Si(OSiH<sub>3</sub>)<sub>3</sub>-NHSiH<sub>3</sub> + H<sub>2</sub>PO<sub>4</sub>⁻ reaction in water (Si–N cleavage, silicon oxynitride cluster model), extra explicit waters: 3, etchant: 1 M, mechanism: associative / ωB97M-V/SMD//B3LYP-D4 (remark: this method missed its lab check) / ΔE<sub>el</sub>(separated reactants → reactant complex): -33.4 kJ/mol / electronic energy change from the separated reactants to the first transition state (forming the Si-O bond): -33.9 kJ/mol / ΔE<sub>el</sub> (separated reactants → INT1 adduct): -46.9 kJ/mol / electronic energy ΔE of the second TS (transfer of 2 H) measured from the separated reactants: -9.2 kJ/mol / E<sub>el</sub>(INT2, adduct) − E<sub>el</sub>(separated reactants): -67.0 kJ/mol / electronic energy of the third transition state (Si–N bond breaking) with respect to the separated reactants: -50.6 kJ/mol